The interstitial-substitutional N-S pair (S on the Ru site) in Ru (space group P63/mmc) (supercell, N_sites = 96) was studied in PBEsol on rescaled r²SCAN geometries (remark: not checked against measurements; the interaction reaches far, so further shells and periodic images may matter; only an order of magnitude, with no vibrational entropy), where its log₁₀ K_pair at 100 °C (dilute-limit equilibrium ratio of pair concentration to the product of isolated-solute concentrations, all per host atom) equals 13.0 and its log₁₀ K_pair at 400 °C (dilute-limit equilibrium ratio of pair concentration to the product of isolated-solute concentrations, all per host atom) equals 7.3.
Within RPBE on rescaled r²SCAN geometries, the carbon-oxygen complex with each atom occupying its own nickel vacancy in an off-centre position in nickel silicide (NiSi) (space group Pnma) (structure type: MnP, supercell size: 96 sites) (remark: not checked against measurements; may include binding to the vacancies beside the guests; the two sharing one site, which wasn't tried, may be lower; the interaction reaches far, so further shells and periodic images may matter; only an order of magnitude, with no vibrational entropy) is found to have a log₁₀ K_pair at 100 °C (dilute-limit equilibrium ratio of pair concentration to the product of isolated-solute concentrations, all per host atom) of 18.5 and a log₁₀ K_pair at 400 °C (dilute-limit equilibrium ratio of pair concentration to the product of isolated-solute concentrations, all per host atom) of 10.4.